DFT results

| Compound | Case | Theory | Remark | Result |
|---|---|---|---|---|
| amorphous HfO2 with 6.7 OH per nm² | reaction O-H* + Hf(NMe2)4 → O-Hf(NMe2)3* + HNMe2 (Hf(NMe2)4 = tetrakis(dimethylamido)hafnium) at a full inhibitor layer of HCOOH (bound by HCOOH + OH* → CHO2* + H2O; 6.7 per nm²), less one molecule per cell,, 1.19 nm² cell, gas at 10 Pa | transition-state theory on HSE06-D3(BJ)//r2SCAN+rVV10 | not checked against measurements; a lower path may exist; an unconfirmed saddle; one patch of a glass that a learned potential made; other bonds change too; the inhibitors move aside, over an unknown barrier; with estimated vibrations | activation energy of the reaction from the adsorbed state, from the local Arrhenius slope at 250 °C 0.28 eV; log10[k(250 °C)/s⁻¹] for the adsorbed precursor state reacting 10.4; log10(k_−1/s⁻¹) for the reverse step at 250 °C 11.8; log10 γ (γ = reaction probability per collision) at 250 °C -2.1 |
| TiN(100) (clean surface) | reaction [CH3O3S]* + Ru(tmm)(CO)3 → [CH3O3S]Ru(tmm)(CO)2* + CO (Ru(tmm)(CO)3 = tricarbonyl(trimethylenemethane)ruthenium) at a full inhibitor layer of methanesulfonic acid (bound by MeSO3H → CH3SO3* + ½ H2; 5.6 per nm²), less one molecule per cell,, cell footprint 1.78 nm², gas pressure set to 10 Pa | transition-state theory on rev-vdW-DF2//r2SCAN+rVV10 | not checked against measurements; from a constrained structure, not a true saddle; its electronic state is in doubt; with estimated vibrations | activation energy of the reaction from the adsorbed state, from the local Arrhenius slope at 250 °C 1.98 eV; log10[k(250 °C)/s⁻¹] for the adsorbed precursor state reacting -7.7; log10(k_−1/s⁻¹) for the reverse step at 250 °C 2.5; log10 γ (γ = reaction probability per collision) at 250 °C -20.0 |
| amorphous SiO2 with 4.1 OH per nm² | reaction O-H* + Co(iPr-amd)2 → O-Co(iPr-amd)* + HiPr-amd (Co(iPr-amd)2 = bis(N,N'-diisopropylacetamidinato)cobalt) at a full inhibitor layer of (dimethylamino)trimethylsilane (bound by SiMe3(NMe2) + H* → SiC3H9* + C2H7N; 2.8 per nm²), less one molecule per cell,, 1.45 nm² cell, gas at 10 Pa | transition-state theory on r2SCAN+rVV10 | not checked against measurements; one patch of a glass that a learned potential made; the slab has a lower form; with estimated vibrations | activation energy of the reaction from the adsorbed state, from the local Arrhenius slope at 250 °C 0.32 eV; log₁₀ of the Arrhenius prefactor for the surface reaction starting from the adsorbed state, in s⁻¹, at 250 °C 11.0; log10[k(250 °C)/s⁻¹] for the adsorbed precursor state reacting 7.9; log10(k_−1/s⁻¹) for the reverse step at 250 °C 5.8; Arrhenius desorption energy E$_{des}$ of the gaseous product, T = 250 °C 1.19 eV; log10 of the product desorption prefactor in s⁻¹ (250 °C) 19.2 |
| Ru (0001), bare | reaction C4H7O2* + H2 → nPrCOOH + H* at a full inhibitor layer of butanoic acid (bound by nPrCOOH → C4H7O2* + ½ H2; 6.3 per nm²), cell footprint 1.57 nm², gas pressure set to 10 Pa | transition-state theory on r2SCAN+rVV10 | this method missed its lab check on layers' densities and losses | activation energy of the reaction from the adsorbed state, from the local Arrhenius slope at 250 °C 0.89 eV; log₁₀ of the Arrhenius prefactor for the surface reaction starting from the adsorbed state, in s⁻¹, at 250 °C 12.8; log10[k(250 °C)/s⁻¹] for the adsorbed precursor state reacting 4.2; log10(k_−1/s⁻¹) for the reverse step at 250 °C 11.3; Arrhenius desorption energy E$_{des}$ of the gaseous product, T = 250 °C 1.43 eV; log10 of the product desorption prefactor in s⁻¹ (250 °C) 20.4 |
| bare W(110) | reaction HfI4 → HfI4* (between the inhibitors) at a full inhibitor layer of (dimethylamino)trimethylsilane (bound by SiMe3(NMe2) → SiC5H14N* + ½ H2; 2.0 per nm²), 1.48 nm² cell, gas at 10 Pa | transition-state theory on optB88-vdW//r2SCAN+rVV10 | not checked against measurements; from a constrained structure, not a true saddle; the inhibitors move aside, over an unknown barrier; the top may be a constrained point on the way into the layer; with estimated vibrations | activation energy of the reaction from the adsorbed state, from the local Arrhenius slope at 250 °C 0.13 eV; log10[k(250 °C)/s⁻¹] for the adsorbed precursor state reacting 11.2; log10 γ (γ = reaction probability per collision) at 250 °C -1.6 |